Calculated properties

| formula | system | theory | remark | isotropic ⁶⁷Zn hyperfine coupling constant [MHz] | ⁶⁷Zn hyperfine principal value (smallest in magnitude) [MHz] | intermediate-magnitude principal value of the ⁶⁷Zn hyperfine tensor [MHz] | ⁶⁷Zn HFC tensor principal value of greatest magnitude [MHz] |
|---|---|---|---|---|---|---|---|
| underdense amorphous InGaZnO4 of density 5.24 g/cm³ | Zn atom (neighbours O at 1.89, 1.92, 2.00 and 2.01 Å; nearest metal Ga at 2.73 Å; 2.33 Å from the defect) at interstitial H (charge 0; as H on metal; nearest metals Zn at 1.7 Å, Zn at 2.3 Å, Zn at 2.9 Å, Ga at 3.1 Å and In at 3.4 Å) | HSE06 on r2SCAN geometries | a learned potential made the glass; the isotropic part lacks core polarization; this form is never the stable one in HSE06 | -13.7 | -12.9 | -13.4 | -14.8 |
| non-crystalline Ga-Zn oxide of metal composition Ga:Zn = 1:5 | Zn atom (neighbours O at 1.97, 1.98, 1.98 and 2.00 Å; nearest metal Zn at 2.79 Å; 3.03 Å from the defect) at interstitial H (charge 0; as H on metal; nearest metals Zn at 1.7 Å, Zn at 1.7 Å, Ga at 2.9 Å, Zn at 3.0 Å and Zn at 3.1 Å) | HSE06 on r2SCAN geometries | a learned potential made the glass; the structure isn't a minimum in HSE06; the isotropic part lacks core polarization; this form is never the stable one in HSE06 | -9.8 | -8.8 | -9.7 | -10.9 |